[DFT (r2SCAN)] monoclinic Fe13Ge2 (C2/m), (20-1) slab: E_vac − EF = 4.05 eV
[r2SCAN+rVV10] hexagonal Hf2Fe3Si (P6_3/mmc): total magnetic moment per atom = 0.73 μ_B/atom
[diffusion Monte Carlo on cohesion (with LDA's fixed nodes, against r2SCAN+rVV10)] trigonal BaCa2Sb2 (P-3m1): change in cohesive energy on going from DFT to diffusion QMC = -0.30 eV per atom
[PET-OMat corrected by r2SCAN+U] monoclinic Co3(AsO4)2 (P2_1/c), temperature: 1200: thermal expansion anisotropy (α_max − α_min along the cell axes) from 300 K to 1200 K in MD with a DFT-corrected potential = 3.7 10⁻⁶/K, magnitude of the mean linear thermal expansion coefficient from 300 to 1200 K = 13.7 10⁻⁶/K
[DFT (r2SCAN)] orthorhombic Mn3Se2S4 (Pbca): E_form = -0.67 eV per atom
[diffusion Monte Carlo on cohesion (with LDA's fixed nodes, against r2SCAN)] MgZn3O4 (Cm): change in cohesive energy on going from DFT to diffusion QMC = 0.08 eV per atom
[DFT (r2SCAN)] Mo4N3 (Imm2), (001) surface: specific surface energy = 2.52 J m-2
[DFT (r2SCAN)] tetragonal Sc4FeAl3 (P4/mmm): shear modulus of elasticity = 37 GPa, Young's modulus E = 97 GPa
[HSE06, with r2SCAN's spin-orbit correction] triclinic TiSn4O10 (P-1): computed absorber band gap in the cell = 3.70 eV
[hybrid DFT (HSE06)] ilmenite-type MgMnO3: computed min. direct gap = 4.24 eV
[DFT (r2SCAN)] CuGaSnS4 (I-4): V/N = 22.0 A^3/atom
[DFT (r2SCAN)] rhombohedral La5Sb4S (R-3m): shear modulus of elasticity = 34 GPa, Young's modulus E = 86 GPa